An O–Ti defect pair ($\mathrm{O_{i}}$–$\mathrm{Ti_{Hf}}$) in m-HfO$_{2}$ (charge +1, spin 1/2, about C1 symmetry, nucleus: Ti with 7 O at 1.88 to 2.28 Å, part of the defect, 2.96 Å from the atom with the most spin) was studied in PBEsol on HSE06 geometries (remark: not checked against measurements), where its e²qQ/h of ⁴⁷Ti equals 10.5 MHz.

Within DD-PBE0 on HSE06 geometries, a Ti–B defect pair ($\mathrm{Ti_{Si}}$–$\mathrm{B_{Si}}$) in beta-Si$_{3}$N$_{4}$ (charge 0, spin 1/2, about Cs symmetry, nucleus: Ti with 4 N at 1.86 to 1.96 Å, part of the defect, 1.96 Å from the atom with the most spin) (remark: not checked against measurements) is found to have an e²qQ/h of ⁴⁷Ti of 20.7 MHz.

Co on Ti's site in rutile TiO2 in P42/mnm (charge +2, spin 3/2, about Cs symmetry, nucleus: Ti with 6 O at 1.82 to 2.17 Å, 2.17 Å from the atom with the most spin) was studied in r2SCAN on HSE06 geometries (remark: not checked against measurements; a lower, rearranged state exists), where its e²qQ/h of ⁴⁷Ti equals 22.0 MHz.

Within DD-PBE0 on HSE06 geometries, Au on Ti's site in tetragonal SrTiO3 in I4/mcm (charge -2, spin 1/2, about C1 symmetry, nucleus: Ti with 6 O at 1.84 to 2.07 Å, 3.87 Å from the atom with the most spin) (remark: not checked against measurements; this charge is never the stable one; some of the distortion may be the host's own) is found to have an e²qQ/h of ⁴⁷Ti of -27.2 MHz.

Within PBEsol on HSE06 geometries, a Ti–F defect pair ($\mathrm{Ti_{Hf}}$–$\mathrm{F_{O}}$) in hafnon (HfSiO$_{4}$) (charge -1, spin 1, about Cs symmetry, nucleus: Ti with 7 O at 2.11 to 2.36 Å, part of the defect and with the most spin) (remark: not checked against measurements; the sign means little, as η is near 1) is found to have an e²qQ/h of ⁴⁷Ti of 40.5 MHz.

A Ti dopant on a Mg site ($\mathrm{Ti_{Mg}}$) in rocksalt MgO (charge +1, spin 1/2, about D4h symmetry, nucleus: Ti with 6 O at 2.01 to 2.09 Å, part of the defect and with the most spin) was studied in r2SCAN on HSE06 geometries (remark: not checked against measurements), where its e²qQ/h of ⁴⁷Ti equals 31.3 MHz.